First-principles data

| Compound | Space group | Case | Functional | Result |
|---|---|---|---|---|
| Co3PtCu8Al2 | Pm | - | MACE-MPA-0 (machine-learned potential) | Voigt–Reuss–Hill shear modulus 57.56 GPa; isotropic Young's modulus in the Voigt–Reuss–Hill (VRH) scheme 152.0 GPa; frequency of the highest optical mode at Γ in the computed cell 422.3 cm^-1; Pt2Cu4Al–Co2Cu4Al mixing energy (R3m endmembers as reference) 6.473 meV per atom; ν_VRH 0.321; polycrystalline longitudinal sound velocity 4.958 km/s |
| Zn4MgS4Te | R3m | (11-20)-oriented surface, 7.9 Å film | DFT-HSE06 | EA 3.1 eV |